Calculated properties

Formula  Space group  Case  Functional  Result
ZnMnGa4S8  P-4  at 600 K  r2SCAN  cubic forces at classical thermal displacements percent of harmonic 24; four phonon percent of heat carrying phonons scattering 15; tunnelling percent of conductivity 3
BiCu₃S₃  P2₁2₁2₁  -  r2SCAN  strongest infrared line 280 cm-1; strongest infrared line's intensity 144 km/mol; total infrared intensity 1120 km/mol; highest polar longitudinal frequency 346 cm-1